{"compound": "NbTaCr2C4", "space_group": "#166", "system": "Hf substituting for Nb (HfNb), 1 in 4", "method": "r²SCAN", "remark": "doubtful: the cells may differ in a second way, such as a distortion that only some of them made, so their differences needn't come from the stated change", "M_tot per cell [μ_B]": 15.42}
{"compound": "AlAsSiS", "space_group": "#156", "method": "r²SCAN+D4+SOC", "orientationally averaged effective hole mass (harmonic average) [m_0]": 0.506}